r²SCAN predicts that an O atom (bonded to 2 In, 1 Ga and 1 Zn; 3.51 Å from the defect) at interstitial H (charge -1; as H on metal; nearest metals In at 1.7 Å, Ga at 2.4 Å, In at 2.6 Å, In at 3.1 Å and In at 3.2 Å) in glassy InGaZnO4 (remark: not checked against measurements; a learned potential made the glass; usually not the lowest form at this charge; without the cell's charged background, about 0.2 eV higher per unit of positive charge; with the core hole its sign may differ) has an initial-state chemical shift of the O 1s binding energy from its mean in the defect-free film of 0.27 eV and an initial-state O 1s core-level binding energy shift relative to the same atom in the defect-free structure of -0.04 eV.